* In₂SbP (space group P4̄m2): WC mixing energy relative to InP and InSb in the F4̄3m structure 48.10 meV/atom